1. Cs$_3$Pt$_3$In$_5$ in P$\bar{6}$m2: r²SCAN magnetic moment 0.0 μB per atom
2. BaSe₄SnTl₂ in P4̄2₁c, no. 114: r²SCAN+rVV10 mass per unit volume 6.72 g/cc, energy relative to the most stable decomposition products 9 meV/atom, E$_{coh}$ 3.62 eV atom⁻¹
3. LiBe$_2$BO$_4$ in I$\bar{4}$, temperature: 300: r²SCAN phonon thermal conductivity κ$_{ph}$ in the direction where it is highest, from the Boltzmann equation with r2SCAN at room temperature 96.66 W m⁻¹ K⁻¹, isotropic average of the lattice thermal conductivity tensor at room temperature without isotopic disorder (phonon Boltzmann equation, r2SCAN meta-GGA) 96.80 W m⁻¹ K⁻¹, 4-phonon to total scattering rate ratio for heat-carrying modes (phonon BTE, r2SCAN, 300 K) 2.4 %, phonon MFP at 50% of cumulative κ$_L$ at room temperature from the Boltzmann transport equation with r2SCAN 94.8 nm, r2SCAN phonon thermal conductivity in the a direction at room temperature from Boltzmann transport theory 96.66 W m⁻¹ K⁻¹, phonon thermal conductivity along b at room temperature from r²SCAN Boltzmann transport calculations 96.66 W m⁻¹ K⁻¹
4. cubic SrGeO$_3$: r²SCAN+rVV10 magnetic moment 0.0 μB per atom